Ge2 P1 Ti3 Zr3 (P$\bar{6}$2m) / LAK / density of states within about 0.4 eV of the Fermi energy: 0.408 states/eV per atom
Fe$_2$PtNi intermetallic (I$\bar{4}$m2) / PBEsol / elastic stiffness coefficient c$_{12}$: 189.7 GPa / elastic stiffness coefficient c$_{13}$: 174.8 GPa / elastic stiffness coefficient c$_{33}$: 286.9 GPa / elastic stiffness coefficient c$_{44}$: 118.8 GPa / highest spin moment of any atom: 2.776 Bohr magnetons / Poisson's ratio (Voigt–Reuss–Hill average): 0.318
Ti$_3$W$_4$ intermetallic (R$\bar{3}$m), (0001) slab, 6.3 Å film / HSE06 (remark: doubtful: it includes the strain energy of another functional's geometry) / specific surface energy: 3.61 J/m^2
MnNi$_3$Zn$_2$ intermetallic (P4/mmm), In$_{\mathrm{Zn}}$, 1 in 8 / BEEF-vdW (remark: doubtful: it includes the strain energy of another functional's geometry) / substitution energy: 0.49 eV
Sc$_3$ZrO (scandium zirconium oxide) (Pm$\bar{3}$m), neutral V$_{\mathrm{Zr}}$, 40-atom cell, from the pure elements / r2SCAN / E$_f$: 0.70 eV
MgZn$_2$P$_2$ (magnesium zinc phosphide) (P$\bar{3}$m1), (11$\bar{2}$0) slab, 9.8 Å film / TASK / VBM depth below vacuum: 4.66 eV
F1 K2 N2 (010) (C2/m), 7.6 Å film / HSE06 / work function Φ: 1.23 eV
ordered Ni$_7$Ga$_{0.5}$Al$_{0.5}$ (P4/mmm) / r2SCAN / unit-cell edge length a: 4.962 angstrom / c: 7.016 angstrom
Ca2 F1 P1 (010) (Pmmn), 4.2 Å film / r2SCAN / CBM depth below vacuum: 1.75 eV
Cd1 Mg2 Se2 Te1 (100) (Cmc2$_1$), 6.5 Å film / HSEsol / computed minimum direct energy gap: 3.197 eV
As1 Ge1 Se1 (C2/m) / HSE06+D3 / computed minimum direct energy gap: 1.361 eV
Sc$_7$NiI$_{12}$ (scandium nickel iodide) (R$\bar{3}$), neutral V$_{\mathrm{I}}$ (site 1 of 2), 40-atom cell / optPBE-vdW (remark: doubtful: the moment doesn't fit the electron count, so bands are partly filled on this k-mesh) / total spin moment per cell: 1.142 Bohr magnetons / highest spin moment of any atom: 0.477 Bohr magnetons